With r2SCAN molecular dynamics, we obtain for the recoil ejection of TiCl from the surface of surface obtained by adding 8.4 Cl atoms per nm² to the bare (100) face of TiN (10.87 eV of recoil energy imparted along the outward normal to the entire TiCl moiety, attached via 5 Ti–N bonds with its Ti lying 2.21 Å beneath the topmost atom, 0.71 nm² simulation cell, 0 K, single run) a magnetic moment within the TiCl's atomic spheres (at 224.99 fs) of 2.06 μB.